Computed values

[HSE06 hybrid DFT] tetragonal ZrMoN (P4/nmm): wavenumber of the lowest-lying optical phonon at the Brillouin zone centre (negative if imaginary) = 142.0 cm^-1